{"formula": "AlN (wurtzite), Lu content 8.33% of cation sites", "case": "film orientation (0001), +3% biaxial strain, Al44Lu4N48 simulation cell, one quasi-random structure", "xc": "r2SCAN+rVV10", "remark": "not checked against measurements", "low-frequency dielectric constant for E ⊥ c, clamped cell": 8.76, "ε_zz (static, z ∥ c) at constant strain": 10.84}
{"formula": "titanium-doped wurtzite Zn0.67Mg0.33O (2.08% of the cation sites) with 2.08% compensating cation vacancies", "case": "relaxed lattice parameters and positions (zero stress), one Zn30Mg16TiO48 SQS, no configurational averaging", "xc": "DFT-LDA", "remark": "not checked against measurements", "low-frequency dielectric constant for E ⊥ c, clamped cell": 7.77, "ε_zz (static, z ∥ c) at constant strain": 9.03}
{"formula": "Al0.83Sc0.17N (wurtzite), Ga content 33.3% of cation sites", "case": "relaxed lattice parameters and positions (zero stress), one Al24Ga16Sc8N48 SQS, no configurational averaging", "xc": "DFT-LDA", "low-frequency dielectric constant for E ⊥ c, clamped cell": 9.53, "ε_zz (static, z ∥ c) at constant strain": 11.44}
{"formula": "AlN (wurtzite), Ga content 33.3% of cation sites", "case": "relaxed lattice parameters and positions (zero stress), one Al32Ga16N48 SQS, no configurational averaging", "xc": "DFT-LDA", "low-frequency dielectric constant for E ⊥ c, clamped cell": 8.58, "ε_zz (static, z ∥ c) at constant strain": 9.81}
{"formula": "AlN (wurtzite), In content 8.33% of cation sites", "case": "film orientation (0001), -3% biaxial strain, Al44In4N48 simulation cell, one quasi-random structure", "xc": "r2SCAN meta-GGA", "remark": "not checked against measurements", "low-frequency dielectric constant for E ⊥ c, clamped cell": 7.65, "ε_zz (static, z ∥ c) at constant strain": 9.01}
{"formula": "GaN (wurtzite), Y content 8.33% of cation sites", "case": "film orientation (0001), +1% biaxial strain, Ga44Y4N48 simulation cell, one quasi-random structure", "xc": "DFT (PBEsol)", "remark": "not checked against measurements", "low-frequency dielectric constant for E ⊥ c, clamped cell": 11.00, "ε_zz (static, z ∥ c) at constant strain": 12.56}
{"formula": "wurtzite ZnO with Be on 8.33% of the cation sites", "case": "(0001) film at -1% biaxial strain, one quasi-random Zn44Be4O48 cell", "xc": "DFT (PBEsol)", "remark": "not checked against measurements", "low-frequency dielectric constant for E ⊥ c, clamped cell": 9.45, "ε_zz (static, z ∥ c) at constant strain": 10.30}
{"formula": "wz-AlN:Mg,Zr with 8.33% Mg and 8.33% Zr as percentages of all cation sites", "case": "film orientation (0001), +2% biaxial strain, Al40Mg4Zr4N48 simulation cell, one quasi-random structure", "xc": "r2SCAN meta-GGA", "remark": "not checked against measurements", "low-frequency dielectric constant for E ⊥ c, clamped cell": 8.97, "ε_zz (static, z ∥ c) at constant strain": 11.92}
{"formula": "Zn/O co-substituted wurtzite Al0.75Sc0.25N (8.33% of cation sites Zn, 8.33% of anion sites O)", "case": "relaxed lattice parameters and positions (zero stress), one Al32Sc12Zn4N44O4 SQS, no configurational averaging", "xc": "r2SCAN meta-GGA", "low-frequency dielectric constant for E ⊥ c, clamped cell": 9.27, "ε_zz (static, z ∥ c) at constant strain": 12.63}
{"formula": "wz-GaN:Zn,Ti with 4.17% Zn and 4.17% Ti as percentages of all cation sites", "case": "relaxed lattice parameters and positions (zero stress), one Ga44Zn2Ti2N48 SQS, no configurational averaging", "xc": "DFT-LDA", "remark": "not checked against measurements", "low-frequency dielectric constant for E ⊥ c, clamped cell": 10.17, "ε_zz (static, z ∥ c) at constant strain": 11.39}
{"formula": "wurtzite AlN", "case": "(0001) film at +1% biaxial strain", "xc": "DFT-LDA", "remark": "not checked against measurements", "low-frequency dielectric constant for E ⊥ c, clamped cell": 8.21, "ε_zz (static, z ∥ c) at constant strain": 9.75}
{"formula": "wurtzite AlN with Sc on 41.7% of the cation sites, with the dopants filling adjacent basal planes in turn", "case": "stress-free, Al28Sc20N48 cell", "xc": "DFT-LDA", "low-frequency dielectric constant for E ⊥ c, clamped cell": 10.41, "ε_zz (static, z ∥ c) at constant strain": 12.16}
{"formula": "AlN (wurtzite), Sc content 25% of cation sites", "case": "film orientation (0001), +1% biaxial strain, Al36Sc12N48 simulation cell, one quasi-random structure", "xc": "r2SCAN meta-GGA", "remark": "not checked against measurements", "low-frequency dielectric constant for E ⊥ c, clamped cell": 9.22, "ε_zz (static, z ∥ c) at constant strain": 12.62}
{"formula": "wurtzite Zn0.67Mg0.33O with Al on 4.17% of the cation sites and compensating vacancies on 2.08% of the cation sites", "case": "stress-free, one quasi-random Zn29Mg16Al2O48 cell", "xc": "r2SCAN meta-GGA", "remark": "not checked against measurements", "low-frequency dielectric constant for E ⊥ c, clamped cell": 7.30, "ε_zz (static, z ∥ c) at constant strain": 8.52}
{"formula": "wz-AlN:B,Gd with 4.17% B and 4.17% Gd as percentages of all cation sites", "case": "relaxed lattice parameters and positions (zero stress), one Al44B2Gd2N48 SQS, no configurational averaging", "xc": "r2SCAN+rVV10", "low-frequency dielectric constant for E ⊥ c, clamped cell": 8.57, "ε_zz (static, z ∥ c) at constant strain": 9.80}
{"formula": "wurtzite GaN with Zn on 16.7% of the cation sites and Si on 16.7% of the cation sites", "case": "(0001) film at -2% biaxial strain, one quasi-random Ga32Zn8Si8N48 cell", "xc": "DFT (PBEsol)", "remark": "not checked against measurements", "low-frequency dielectric constant for E ⊥ c, clamped cell": 9.97, "ε_zz (static, z ∥ c) at constant strain": 11.35}
{"formula": "Al0.75Sc0.25N (wurtzite), In content 16.7% of cation sites", "case": "relaxed lattice parameters and positions (zero stress), one Al28Sc12In8N48 SQS, no configurational averaging", "xc": "DFT-LDA", "low-frequency dielectric constant for E ⊥ c, clamped cell": 9.94, "ε_zz (static, z ∥ c) at constant strain": 12.60}
{"formula": "wz-GaN:Zn,Nb with 25% Zn and 12.5% Nb as percentages of all cation sites", "case": "relaxed lattice parameters and positions (zero stress), one Ga30Zn12Nb6N48 SQS, no configurational averaging", "xc": "r2SCAN+rVV10", "remark": "not checked against measurements", "low-frequency dielectric constant for E ⊥ c, clamped cell": 11.60, "ε_zz (static, z ∥ c) at constant strain": 13.88}
{"formula": "Zn0.67Mg0.33O (wurtzite), Be content 8.33% of cation sites", "case": "relaxed lattice parameters and positions (zero stress), one Zn28Mg16Be4O48 SQS, no configurational averaging", "xc": "r2SCAN+rVV10", "remark": "not checked against measurements", "low-frequency dielectric constant for E ⊥ c, clamped cell": 7.47, "ε_zz (static, z ∥ c) at constant strain": 8.34}
{"formula": "wurtzite Al0.67Sc0.33N with B on 8.33% of the cation sites", "case": "stress-free, one quasi-random Al28Sc16B4N48 cell", "xc": "DFT (PBEsol)", "low-frequency dielectric constant for E ⊥ c, clamped cell": 10.72, "ε_zz (static, z ∥ c) at constant strain": 18.36}
{"formula": "wurtzite GaN with Sr on 12.5% of the cation sites and Hf on 12.5% of the cation sites", "case": "stress-free, one quasi-random Ga36Sr6Hf6N48 cell", "xc": "r2SCAN meta-GGA", "remark": "not checked against measurements", "low-frequency dielectric constant for E ⊥ c, clamped cell": 11.53, "ε_zz (static, z ∥ c) at constant strain": 13.00}
{"formula": "ZnO (wurtzite), Cd content 25% of cation sites", "case": "film orientation (0001), -1% biaxial strain, Zn36Cd12O48 simulation cell, one quasi-random structure", "xc": "DFT-LDA", "remark": "not checked against measurements; the gap is narrow, which makes responses unsure", "low-frequency dielectric constant for E ⊥ c, clamped cell": 11.24, "ε_zz (static, z ∥ c) at constant strain": 11.67}
{"formula": "wurtzite GaN with Sc on 41.7% of the cation sites", "case": "(0001) film at +2% biaxial strain, one quasi-random Ga28Sc20N48 cell", "xc": "r2SCAN+rVV10", "remark": "not checked against measurements", "low-frequency dielectric constant for E ⊥ c, clamped cell": 11.32, "ε_zz (static, z ∥ c) at constant strain": 15.99}
{"formula": "wurtzite AlN with B on 16.7% of the cation sites", "case": "(0001) film at +1% biaxial strain, one quasi-random Al40B8N48 cell", "xc": "DFT (PBEsol)", "remark": "not checked against measurements", "low-frequency dielectric constant for E ⊥ c, clamped cell": 9.34, "ε_zz (static, z ∥ c) at constant strain": 10.63}
{"formula": "AlN (wurtzite), Y content 8.33% of cation sites", "case": "film orientation (0001), 0% biaxial strain, Al44Y4N48 simulation cell, one quasi-random structure", "xc": "r2SCAN meta-GGA", "remark": "not checked against measurements", "low-frequency dielectric constant for E ⊥ c, clamped cell": 8.48, "ε_zz (static, z ∥ c) at constant strain": 10.29}
{"formula": "germanium-doped wurtzite Al0.67Sc0.33N (6.25% of the cation sites) with 2.08% compensating cation vacancies", "case": "relaxed lattice parameters and positions (zero stress), one Al28Sc16Ge3N48 SQS, no configurational averaging", "xc": "r2SCAN meta-GGA", "low-frequency dielectric constant for E ⊥ c, clamped cell": 9.73, "ε_zz (static, z ∥ c) at constant strain": 13.40}
{"formula": "germanium-doped wurtzite AlN (18.8% of the cation sites) with 6.25% compensating cation vacancies", "case": "relaxed lattice parameters and positions (zero stress), one Al36Ge9N48 SQS, no configurational averaging", "xc": "DFT (PBEsol)", "low-frequency dielectric constant for E ⊥ c, clamped cell": 8.77, "ε_zz (static, z ∥ c) at constant strain": 10.95}
{"formula": "wz-AlN:Li,Si with 8.33% Li and 16.7% Si as percentages of all cation sites", "case": "relaxed lattice parameters and positions (zero stress), one Al36Si8Li4N48 SQS, no configurational averaging", "xc": "r2SCAN+rVV10", "low-frequency dielectric constant for E ⊥ c, clamped cell": 8.13, "ε_zz (static, z ∥ c) at constant strain": 9.15}
{"formula": "wurtzite Ga0.75Sc0.25N with La on 8.33% of the cation sites", "case": "stress-free, one quasi-random Ga32Sc12La4N48 cell", "xc": "r2SCAN+rVV10", "remark": "not checked against measurements", "low-frequency dielectric constant for E ⊥ c, clamped cell": 11.98, "ε_zz (static, z ∥ c) at constant strain": 15.19}
{"formula": "wz-GaN:Zn,Nb with 33.3% Zn and 16.7% Nb as percentages of all cation sites", "case": "relaxed lattice parameters and positions (zero stress), one Ga24Zn16Nb8N48 SQS, no configurational averaging", "xc": "DFT-LDA", "remark": "not checked against measurements", "low-frequency dielectric constant for E ⊥ c, clamped cell": 12.75, "ε_zz (static, z ∥ c) at constant strain": 16.35}
{"formula": "wz-GaN:Zn,Nb with 16.7% Zn and 8.33% Nb as percentages of all cation sites", "case": "relaxed lattice parameters and positions (zero stress), one Ga36Zn8Nb4N48 SQS, no configurational averaging", "xc": "DFT (PBEsol)", "remark": "not checked against measurements", "low-frequency dielectric constant for E ⊥ c, clamped cell": 11.64, "ε_zz (static, z ∥ c) at constant strain": 13.19}
{"formula": "wz-ZnO:Na,Sc with 4.17% Na and 4.17% Sc as percentages of all cation sites", "case": "relaxed lattice parameters and positions (zero stress), one Zn44Na2Sc2O48 SQS, no configurational averaging", "xc": "r2SCAN meta-GGA", "remark": "not checked against measurements", "low-frequency dielectric constant for E ⊥ c, clamped cell": 8.62, "ε_zz (static, z ∥ c) at constant strain": 9.79}